| Compound | Symmetry | Functional | Result |
|---|---|---|---|
| VRu2TaO8 | Cmm2 | SevenNet-0 (machine-learned potential) | compression modulus 208 GPa |
| BaHfO2F2 | R3m | SevenNet-0 (machine-learned potential) | lowest q = 0 optical phonon frequency ν_opt (minus sign if imaginary) 60.65 cm^-1 |